Computed values

We ran RPA@r2SCAN on triclinic SeTe (P1) (remark: doubtful: it includes the strain energy of another functional's geometry) and found that its energy of formation is 0.02 eV/atom.